Calculated properties

At the RPBE on rescaled r2SCAN geometries level, interstitial Cl in ZrB2 [P6/mmm] (under 1 bar of Cl2, if no compound forms) (remark: not checked against measurements) shows a log10 of the chlorine solubility (atoms per host atom) at 100 °C of -155.5, a log10 of the chlorine solubility (atoms per host atom) at 400 °C of -88.5 and a log10 of the chlorine solubility (atoms per host atom) at 800 °C of -57.4. According to RPBE on rescaled r2SCAN geometries, an interstitial Cl atom in platinum dialuminide [No. 225] (Cl takes a site of Pt and pushes that atom out, under 1 bar each of HCl and H2, if no compound forms) (remark: not checked against measurements; the lowest interstitial has a host atom off its site, which may take a high barrier to reach; in the undisturbed crystal it would dissolve less, bind to vacancies much more strongly and perhaps move faster) has a log10 of the chlorine solubility (atoms per host atom) at 100 °C of -27.5, a log10 of the chlorine solubility (atoms per host atom) at 400 °C of -16.9 and a log10 of the chlorine solubility (atoms per host atom) at 800 °C of -12.0. At the RPBE on rescaled r2SCAN geometries level, interstitial Cl in VN [P-6m2] (Cl takes a site of N and pushes that atom out, under 1 bar each of HCl and H2, if no compound forms) (remark: not checked against measurements; the lowest interstitial has a host atom off its site, which may take a high barrier to reach; in the undisturbed crystal it would dissolve less, bind to vacancies much more strongly and perhaps move faster; the small cell strains the interstitial, raising its energy) shows a log10 of the chlorine solubility (atoms per host atom) at 100 °C of -131.2, a log10 of the chlorine solubility (atoms per host atom) at 400 °C of -75.0 and a log10 of the chlorine solubility (atoms per host atom) at 800 °C of -48.9. At the r²SCAN level, an interstitial Cl atom in tantalum disilicide [No. 180] (under 1 bar of Cl2, if no compound forms) (remark: not checked against measurements) shows a log10 of the chlorine solubility (atoms per host atom) at 100 °C of -95.5, a log10 of the chlorine solubility (atoms per host atom) at 400 °C of -54.9 and a log10 of the chlorine solubility (atoms per host atom) at 800 °C of -36.1. According to RPBE on rescaled r2SCAN geometries, an interstitial Cl atom in niobium [No. 229] (under 1 bar each of HCl and H2, if no compound forms) (remark: not checked against measurements) has a log10 of the chlorine solubility (atoms per host atom) at 100 °C of -36.5, a log10 of the chlorine solubility (atoms per host atom) at 400 °C of -22.4 and a log10 of the chlorine solubility (atoms per host atom) at 800 °C of -15.8. According to r²SCAN, Cl at a vacancy trap site in tungsten [No. 223] (the lowest of the inequivalent W sites, vacancies in equilibrium, under 1 bar of Cl2, if no compound forms) (remark: not checked against measurements) has a log10 of the chlorine solubility (atoms per host atom) at 100 °C of -65.9, a log10 of the chlorine solubility (atoms per host atom) at 400 °C of -38.3 and a log10 of the chlorine solubility (atoms per host atom) at 800 °C of -25.5. According to RPBE on rescaled r2SCAN geometries, an interstitial Cl atom in tungsten disilicide [No. 139] (under 1 bar each of HCl and H2, if no compound forms) (remark: not checked against measurements) has a log10 of the chlorine solubility (atoms per host atom) at 100 °C of -133.5, a log10 of the chlorine solubility (atoms per host atom) at 400 °C of -76.4 and a log10 of the chlorine solubility (atoms per host atom) at 800 °C of -49.8. At the r2SCAN+rVV10 on rescaled r2SCAN geometries level, an interstitial Cl atom in Ti<sub>2</sub>AlC [No. 194] (under 1 bar of Cl2, if no compound forms) (remark: not checked against measurements) shows a log10 of the chlorine solubility (atoms per host atom) at 100 °C of -12.9, a log10 of the chlorine solubility (atoms per host atom) at 400 °C of -9.5 and a log10 of the chlorine solubility (atoms per host atom) at 800 °C of -7.8.